First-principles data

compound	system	method	remark	mass per unit volume [g/cm³]
amorphous-phase W60Si15C25	quenched from the melt	DFT (PBEsol)	a learned potential made the glass	15.0